DFT results

When the second intermediate in the aqueous cleavage of the Si-C bond of SiF3-CH2Cl (a cluster model of a low-k film, as made or after a plasma) by HF2⁻ (3 further explicit waters, etchant at 1 mol/L, associative path; at this point: adduct) is calculated with ωB97M-V/SMD//B3LYP-D4, the Si-C Wiberg bond order (bond to the leaving group) is 0.65, the intrinsic atomic orbital charge on the central Si is 1.91 e and the intrinsic atomic orbital charge on the leaving C is -0.68 e.
When the etch step (*Ge)SiH2(OH) + H(g) → *Ge• + SiH3(OH)(g) (H• breaking the last Si-Ge back bond, from the Si side) on (111) surface of germanium with one H atop every top-layer Ge atom (1.25 nm² cell) is calculated with RPBE//r2SCAN+rVV10 (remark: r2SCAN+rVV10 missed its lab check on barriers; no saddle was found; semilocal DFT tends to lower or remove radicals' barriers), the overall barrier (largest rise from any state to a later one, desorption included) is 0.06 eV.